Computed values

When Ti5AlSn2 in I4/mcm is calculated with r²SCAN, the N(EF) is 0.87 per eV per atom.
We ran r²SCAN on La3Ru2Sn3 in C2/m and found that its N(EF) is 0.59 per eV per atom.
When Co28Al in I-43m is calculated with r²SCAN, the N(EF) is 0.62 per eV per atom.
When tetragonal copper aluminum selenide CuAl₂Se₄ in P4̄2m is calculated with r²SCAN, the N(EF) is 0.60 per eV per atom.
When rhombohedral intermetallic BaPd₆In₁₂ in R3̄m is calculated with r²SCAN, the N(EF) is 0.41 per eV per atom.
When rhombohedral lanthanum rhodium iridium nitride La₆RhIr₂N in R3 is calculated with r²SCAN, the N(EF) is 0.35 per eV per atom.
When tetragonal intermetallic Y₅NiRu₄ in P4/mmm is calculated with r²SCAN, the N(EF) is 0.47 per eV per atom.
When hexagonal intermetallic ZrPdCuAl in P6̄m2 is calculated with r²SCAN, the N(EF) is 0.61 per eV per atom.